Simulation summary

rev-vdW-DF2 run on Rh(EtCp)(cod) adsorbed on Rh(211) precovered with 11.2 H per nm², 1.78 nm² cell, cod: 1,5-cyclooctadiene (remark: an adsorbate's ring lies on the surface, and has nearly left its metal) finished: shortest Rh-Rh bond length at the adsorbate/surface interface = 2.69 Å, minimum adsorbate–surface C–Rh distance = 2.15 Å, longest C–C bond in the adsorbed species = 1.55 Å, longest Rh-C bond length in the adsorbate = 2.26 Å